| Compound | Case | Method | Remark | Result |
|---|---|---|---|---|
| solid Al2(C11H23NO3)2(Me)2 (C11H23NO3 has SMILES COCCN(CC(C)(C)[O-])CC(C)(C)[O-]) | molecular crystal, SG P1̄, 1 f.u./primitive cell | r²SCAN+rVV10//rev-vdW-DF2 | the same calculation in rev-vdW-DF2 missed its lab check on differences between like compounds; melting and decomposition are ignored | log10 of the vapor pressure in Pa (25 °C) -13.9; log10 of the vapor pressure in Pa (200 °C) -1.2; log10 of the vapor pressure in Pa (250 °C) 0.9; log10 of the vapor pressure in Pa (300 °C) 2.6; sublimation temperature at a vapor pressure of 1 Torr 559 K |
| molecular solid Ti(C₅H4C(CH3)3)2Cl₂ | molecular lattice, space group P212121, primitive-cell Z = 4 | r²SCAN+rVV10//rev-vdW-DF2 | the same calculation in rev-vdW-DF2 missed its lab check on differences between like compounds; melting and decomposition are ignored | log10 of the vapor pressure in Pa (25 °C) -8.5; log10 of the vapor pressure in Pa (200 °C) 0.7; log10 of the vapor pressure in Pa (250 °C) 2.2; log10 of the vapor pressure in Pa (300 °C) 3.4; sublimation temperature at a vapor pressure of 1 Torr 522 K |
| solid Fe(C5H3BrI)(C5H5) (C5H3BrI has SMILES Brc1c[cH-]cc1I) | molecular lattice, space group P212121, primitive-cell Z = 4 | r²SCAN-D4//rev-vdW-DF2 | the same calculation in rev-vdW-DF2 missed its lab check on differences between like compounds; melting and decomposition are ignored; this method overstates metal-organics' vapor pressures, on average over tenfold | log10 of the vapor pressure in Pa (25 °C) 1.3; log10 of the vapor pressure in Pa (50 °C) 2.4; log10 of the vapor pressure in Pa (100 °C) 4.2; log10 of the vapor pressure in Pa (150 °C) 5.5; sublimation temperature at a vapor pressure of 1 Torr 317 K |
| solid BiBr3 | layered structure, space group C2/m, 2 formula units per primitive cell | r²SCAN+rVV10//rev-vdW-DF2 | the same calculation in rev-vdW-DF2 missed its lab check on differences between like compounds; melting and decomposition are ignored | log10 of the vapor pressure in Pa (25 °C) -8.5; log10 of the vapor pressure in Pa (250 °C) 1.3; log10 of the vapor pressure in Pa (300 °C) 2.4; log10 of the vapor pressure in Pa (350 °C) 3.3; sublimation temperature at a vapor pressure of 1 Torr 559 K |
| solid Hf(C6H10NO2)2(OtBu)2 (C6H10NO2 has SMILES CC([O-])=CC(=O)N(C)C) | molecular solid, C2/c, 2 f.u. per primitive cell, assumed isostructural with the titanium analogue | rev-vdW-DF2 | this method missed its lab check on differences between like compounds; melting and decomposition are ignored; this method overstates metal-organics' vapor pressures, on average over tenfold; a very soft mode may overstate the entropy and pressure; this functional's sublimation energies depend on the pseudopotentials | log10 of the vapor pressure in Pa (25 °C) -5.1; log10 of the vapor pressure in Pa (75 °C) -1.3; log10 of the vapor pressure in Pa (125 °C) 1.6; log10 of the vapor pressure in Pa (175 °C) 3.8; sublimation temperature at a vapor pressure of 1 Torr 409 K |
| solid Fe(C14H8F6) (C14H8F6 has SMILES FC1(F)C(F)(F)C(F)([c-]2cccc2)C1(F)[c-]1cccc1) | 4 formula units per primitive cell of the P21/c molecular crystal | r²SCAN-D4//rev-vdW-DF2 | the same calculation in rev-vdW-DF2 missed its lab check on differences between like compounds; melting and decomposition are ignored; this method overstates metal-organics' vapor pressures, on average over tenfold | log10 of the vapor pressure in Pa (25 °C) 0.0; log10 of the vapor pressure in Pa (50 °C) 1.3; log10 of the vapor pressure in Pa (100 °C) 3.2; log10 of the vapor pressure in Pa (150 °C) 4.7; sublimation temperature at a vapor pressure of 1 Torr 344 K |
| solid Cu(C14H28N3OS)2 (C14H28N3OS has SMILES CC(C)N(C(=O)N=C([S-])N(C(C)C)C(C)C)C(C)C) | molecular crystal, space group P-1, 1 formula unit per primitive cell | r²SCAN-D4//rev-vdW-DF2 | the same calculation in rev-vdW-DF2 missed its lab check on differences between like compounds; melting and decomposition are ignored; this method overstates metal-organics' vapor pressures, on average over tenfold; a very soft mode may overstate the entropy and pressure | log10 of the vapor pressure in Pa (25 °C) -10.4; log10 of the vapor pressure in Pa (225 °C) 2.4; log10 of the vapor pressure in Pa (275 °C) 4.1; log10 of the vapor pressure in Pa (325 °C) 5.5; sublimation temperature at a vapor pressure of 1 Torr 492 K |
| solid In2(dmae)2(Me)4 | molecular crystal, space group Pna21 | r²SCAN+rVV10//rev-vdW-DF2 | the same calculation in rev-vdW-DF2 missed its lab check on differences between like compounds; melting and decomposition are ignored | log10 of the vapor pressure in Pa (25 °C) -3.5; log10 of the vapor pressure in Pa (50 °C) -1.9; log10 of the vapor pressure in Pa (100 °C) 0.8; log10 of the vapor pressure in Pa (150 °C) 2.8; sublimation temperature at a vapor pressure of 1 Torr 405 K |
| solid Mg2(thd)2(dmamp)2 | molecular crystal, SG P1̄, 1 f.u./primitive cell | rev-vdW-DF2 | this method missed its lab check on differences between like compounds; melting and decomposition are ignored; this method overstates metal-organics' vapor pressures, on average over tenfold; a very soft mode may overstate the entropy and pressure; this functional's sublimation energies depend on the pseudopotentials | log10 of the vapor pressure in Pa (25 °C) -8.6; log10 of the vapor pressure in Pa (150 °C) 0.2; log10 of the vapor pressure in Pa (200 °C) 2.4; log10 of the vapor pressure in Pa (250 °C) 4.1; sublimation temperature at a vapor pressure of 1 Torr 467 K |
| solid Bi(C7H14NS2)3 (C7H14NS2 has SMILES CCCCN(CC)C(=S)[S-]) | molecular crystal, space group P-1, 2 formula units per primitive cell | rev-vdW-DF2 | this method missed its lab check on differences between like compounds; melting and decomposition are ignored; this method overstates metal-organics' vapor pressures, on average over tenfold; a very soft mode may overstate the entropy and pressure; this functional's sublimation energies depend on the pseudopotentials | log10 of the vapor pressure in Pa (25 °C) -22.5; log10 of the vapor pressure in Pa (350 °C) 0.8; log10 of the vapor pressure in Pa (400 °C) 2.4; log10 of the vapor pressure in Pa (450 °C) 3.7; sublimation temperature at a vapor pressure of 1 Torr 665 K |
| solid Fe(C13H9)(C5H5) (C13H9 has SMILES c1ccc2c(c1)cc1cccc[c-]12) | molecular crystal, space group Cmc21, 2 formula units per primitive cell | r²SCAN-D4//rev-vdW-DF2 | the same calculation in rev-vdW-DF2 missed its lab check on differences between like compounds; melting and decomposition are ignored; this method overstates metal-organics' vapor pressures, on average over tenfold; a very soft mode may overstate the entropy and pressure | log10 of the vapor pressure in Pa (25 °C) -1.0; log10 of the vapor pressure in Pa (75 °C) 1.4; log10 of the vapor pressure in Pa (125 °C) 3.2; log10 of the vapor pressure in Pa (175 °C) 4.6; sublimation temperature at a vapor pressure of 1 Torr 366 K |
| solid Os(C6H8)(C6H6) (C6H8 has SMILES C1=CCCC=C1) | molecular crystal, P212121, Z = 4 (primitive cell), model packing from the Ru analogue, not an observed structure | rev-vdW-DF2 | this method missed its lab check on differences between like compounds; melting and decomposition are ignored; this method overstates metal-organics' vapor pressures, on average over tenfold; this functional's sublimation energies depend on the pseudopotentials | log10 of the vapor pressure in Pa (25 °C) -1.2; log10 of the vapor pressure in Pa (50 °C) 0.1; log10 of the vapor pressure in Pa (100 °C) 2.2; log10 of the vapor pressure in Pa (150 °C) 3.8; sublimation temperature at a vapor pressure of 1 Torr 371 K |
| solid Ga2(tBu)4(CH5N2)2 (CH5N2 has SMILES C[N-]N) | molecular crystal, space group P21/c, 2 formula units per primitive cell, hypothetical packing copied from the Al analogue, an ordered model of a disordered crystal | PBE0-D4//rev-vdW-DF2 | the same calculation in rev-vdW-DF2 missed its lab check on differences between like compounds; melting and decomposition are ignored; this method overstates metal-organics' vapor pressures, on average over tenfold | log10 of the vapor pressure in Pa (25 °C) -1.1; log10 of the vapor pressure in Pa (125 °C) 3.5; log10 of the vapor pressure in Pa (175 °C) 5.0; log10 of the vapor pressure in Pa (225 °C) 6.2; sublimation temperature at a vapor pressure of 1 Torr 363 K |
| solid Hf2(thd)2(OiPr)6 | molecular crystal, space group P1̄, 1 formula unit per primitive cell, one ordered component of a disordered crystal | rev-vdW-DF2 | this method missed its lab check on differences between like compounds; melting and decomposition are ignored; this method overstates metal-organics' vapor pressures, on average over tenfold; a very soft mode may overstate the entropy and pressure; this functional's sublimation energies depend on the pseudopotentials | log10 of the vapor pressure in Pa (25 °C) -12.8; log10 of the vapor pressure in Pa (200 °C) 0.0; log10 of the vapor pressure in Pa (250 °C) 2.1; log10 of the vapor pressure in Pa (300 °C) 3.8; sublimation temperature at a vapor pressure of 1 Torr 524 K |
| solid Al2(C17H32N3)2(OMe)2(Me)2 (C17H32N3 has SMILES CCN(CC)C(=NC1CCCCC1)[N-]C1CCCCC1) | 2 formula units per primitive cell of the C2/c molecular crystal | PBE0-D4//rev-vdW-DF2 | the same calculation in rev-vdW-DF2 missed its lab check on differences between like compounds; melting and decomposition are ignored; this method overstates metal-organics' vapor pressures, on average over tenfold | log10 of the vapor pressure in Pa (25 °C) -7.0; log10 of the vapor pressure in Pa (200 °C) 3.2; log10 of the vapor pressure in Pa (250 °C) 4.9; log10 of the vapor pressure in Pa (300 °C) 6.3; sublimation temperature at a vapor pressure of 1 Torr 445 K |
| solid Al(C7H9N)Cl3 (C7H9N has SMILES Cc1cncc(C)c1) | molecular crystal, space group P-1, 2 formula units per primitive cell, hypothetical packing copied from the Ga analogue | r²SCAN+rVV10//rev-vdW-DF2 | the same calculation in rev-vdW-DF2 missed its lab check on differences between like compounds; melting and decomposition are ignored; a very soft mode may overstate the entropy and pressure | log10 of the vapor pressure in Pa (100 °C) 0.1 |